orthorhombic Li3BrCl2 (Imm2)
functional: r²SCAN
average volume per atom: 21.9 A^3/atom